{"compound": "H-atom loss on electron ionization of gaseous SbH₂(NCO) (products: SbH(NCO)⁺ + H + 2 e⁻)", "method": "CCSD(T)//ωB97X-D3(BJ)", "remark": "not checked against measurements", "thermochemical threshold energy at 0 K [eV]": 10.94}